DFT results

| formula | case | functional | remark | longitudinal wave velocity along the c axis at constant electric displacement [km/s] |
|---|---|---|---|---|
| wz-ZnO with a cation-site Sr concentration of 33.3% | relaxed lattice parameters and positions (zero stress), one Zn32Sr16O48 SQS, no configurational averaging | r2SCAN+rVV10 | not checked against measurements; linear only in small strains | 4.82 |
| wurtzite GaN with 8.33% Mg and 4.17% Ta on the cation sublattice | relaxed lattice parameters and positions (zero stress), one Ga42Mg4Ta2N48 SQS, no configurational averaging | HSE | not checked against measurements | 7.73 |
| wurtzite AlN doped with Sc (41.7% of all cation sites), with the dopants restricted to alternating c-planes | Al28Sc20N48 cell at its equilibrium lattice parameters | LDA | - | 8.31 |
| wz-AlN with a cation-site In concentration of 4.17% | relaxed lattice parameters and positions (zero stress), one Al46In2N48 SQS, no configurational averaging | GGA-PBEsol | - | 10.40 |
| wz-AlN with a cation-site Nd concentration of 8.33% | relaxed lattice parameters and positions (zero stress), one Al44Nd4N48 SQS, no configurational averaging | GGA-PBEsol | - | 9.43 |
| wurtzite Al0.75Sc0.25N with Gd on 12.5% of the cation sites | stress-free, one quasi-random Al30Sc12Gd6N48 cell | r²SCAN | - | 7.79 |
| wurtzite AlN with 12.5% Mg and 12.5% Si on the cation sublattice | relaxed lattice parameters and positions (zero stress), one Al36Mg6Si6N48 SQS, no configurational averaging | GGA-PBEsol | - | 10.47 |
| wurtzite Al0.75Sc0.25N with Si on 12.5% of the cation sites and compensating vacancies on 4.17% of the cation sites | stress-free, one quasi-random Al28Sc12Si6N48 cell | GGA-PBEsol | - | 8.98 |
| wurtzite AlN with In on 41.7% of the cation sites | stress-free, one quasi-random Al28In20N48 cell | HSE | - | 8.05 |
| wurtzite Al0.67Sc0.33N with As on 4.17% of the anion sites | stress-free, one quasi-random Al32Sc16N46As2 cell | HSE | - | 8.93 |
| wurtzite GaN with 4.17% Zn and 2.08% Ta on the cation sublattice | relaxed lattice parameters and positions (zero stress), one Ga45Zn2TaN48 SQS, no configurational averaging | r2SCAN+rVV10 | not checked against measurements | 7.91 |
| wurtzite AlN with 4.17% of the anions replaced by P | Al48P2N46 cell at its equilibrium lattice parameters | r2SCAN+rVV10 | - | 11.09 |
| wurtzite AlN with 8.33% Ca and 8.33% Zr on the cation sublattice | (0001) film, εxx = εyy = +2%, single SQS cell (Al40Ca4Zr4N48) | r2SCAN+rVV10 | not checked against measurements | 9.20 |
| wurtzite AlN with 8.33% Li and 16.7% Ti on the cation sublattice | relaxed lattice parameters and positions (zero stress), one Al36Ti8Li4N48 SQS, no configurational averaging | r2SCAN+rVV10 | - | 9.45 |
| wurtzite AlN with Be on 12.5% of the cation sites and Ge on 12.5% of the cation sites | stress-free, one quasi-random Al36Be6Ge6N48 cell | r²SCAN | - | 10.41 |
| wz-AlN with a cation-site Sc concentration of 27.1% | (0001) film, εxx = εyy = -1%, single SQS cell (Al35Sc13N48) | GGA-PBEsol | not checked against measurements | 9.13 |
| wz-Ga0.75Sc0.25N with a cation-site Lu concentration of 16.7% | relaxed lattice parameters and positions (zero stress), one Ga28Sc12Lu8N48 SQS, no configurational averaging | r²SCAN | not checked against measurements | 6.05 |
| wurtzite ZnO with 4.17% Na and 4.17% B on the cation sublattice | relaxed lattice parameters and positions (zero stress), one Zn44Na2B2O48 SQS, no configurational averaging | r2SCAN+rVV10 | not checked against measurements | 6.54 |
| wurtzite AlN with La on 8.33% of the cation sites | stress-free, one quasi-random Al44La4N48 cell | r2SCAN+rVV10 | - | 9.78 |
| wurtzite GaN with 8.33% Ca and 8.33% Hf on the cation sublattice | (0001) film, εxx = εyy = +2%, single SQS cell (Ga40Ca4Hf4N48) | GGA-PBEsol | not checked against measurements | 6.65 |
| wurtzite AlN with 4.17% Ti on the cation sublattice and 4.17% C on the anion sublattice | relaxed lattice parameters and positions (zero stress), one Al46Ti2C2N46 SQS, no configurational averaging | LDA | - | 10.63 |
| wz-GaN with a cation-site Er concentration of 4.17% | relaxed lattice parameters and positions (zero stress), one Ga46Er2N48 SQS, no configurational averaging | GGA-PBEsol | not checked against measurements | 7.53 |
| hexagonal wurtzite AlN | (0001) thin film under +1% biaxial strain | LDA | not checked against measurements | 10.74 |
| Si-doped wurtzite GaN with Si on 12.5% of cation sites and charge-compensating vacancies on 4.17% of cation sites | relaxed lattice parameters and positions (zero stress), one Ga40Si6N48 SQS, no configurational averaging | r2SCAN+rVV10 | not checked against measurements | 8.27 |
| wz-AlN with a cation-site Sc concentration of 16.7% | (0001) film, εxx = εyy = +2%, single SQS cell (Al40Sc8N48) | r2SCAN+rVV10 | not checked against measurements | 9.48 |
| wz-GaN with a cation-site Gd concentration of 33.3% | relaxed lattice parameters and positions (zero stress), one Ga32Gd16N48 SQS, no configurational averaging | r²SCAN | not checked against measurements | 5.88 |
| wurtzite AlN with 12.5% Mg and 4.17% Mo on the cation sublattice | relaxed lattice parameters and positions (zero stress), one Al40Mg6Mo2N48 SQS, no configurational averaging | r2SCAN+rVV10 | - | 9.89 |
| wurtzite ZnO with Ca on 8.33% of the cation sites | (0001) film at -1% biaxial strain, one quasi-random Zn44Ca4O48 cell | GGA-PBEsol | not checked against measurements | 6.34 |
| wurtzite Al0.75Sc0.25N with Mg on 8.33% of the cation sites and Si on 8.33% of the cation sites | stress-free, one quasi-random Al28Sc12Si4Mg4N48 cell | GGA-PBEsol | - | 8.86 |
| wurtzite Al0.75Sc0.25N with Ca on 8.33% of the cation sites and Zr on 8.33% of the cation sites | stress-free, one quasi-random Al28Sc12Zr4Ca4N48 cell | HSE | - | 8.25 |
| wurtzite AlN doped with Y (8.33% of all cation sites), with the dopants restricted to alternating c-planes | Al44Y4N48 cell at its equilibrium lattice parameters | r²SCAN | - | 10.25 |
| wurtzite AlN with Si on 6.25% of the cation sites and compensating vacancies on 2.08% of the cation sites | (0001) film at -2% biaxial strain, one quasi-random Al44Si3N48 cell | GGA-PBEsol | not checked against measurements | 11.18 |